Simulation summary

When a Mo atom (bonded to 2 O and 2 Cl, and to O of the surface) of intact adsorbed MoO2Cl2 on hydroxylated MgO(111), with 13.1 bridging OH per nm² (coverage 1.09 per nm²) is calculated with HSE06 ΔSCF on r²SCAN+rVV10 geometries (remark: not checked against measurements; a bond of the surface opens; less sure, as electrons probably drifted into a level that the hole pulls down; less sure for a transition metal in a compound), the E_B(Mo 3d5/2) − E_B(Mo 3d5/2, Mo bonded to 2 O and 2 Cl in MoO2Cl2 gas) is -4.20 eV. We ran HSE06 ΔSCF on r²SCAN+rVV10 geometries on a Mo atom (in ClMoO2; bonded to 2 O and Cl, and to 2 O of the surface) of reacted MoO2Cl2 (split into ClMoO2 (on O and Zn) and Cl (on Zn)) on clean wz-ZnO(10-10) surface (coverage 0.75 per nm²) (remark: not checked against measurements; other products may be lower; less sure, as electrons probably drifted into a level that the hole pulls down; less sure for a transition metal in a compound) and found that its E_B(Mo 3d5/2) − E_B(Mo 3d5/2, Mo bonded to 2 O and 2 Cl in MoO2Cl2 gas) is -2.19 eV.